{"formula": "As2PBr", "sg": "#156", "xc": "PBE+D3(BJ)", "density of states within about 0.4 eV of the Fermi level [states/eV per atom]": 0.344}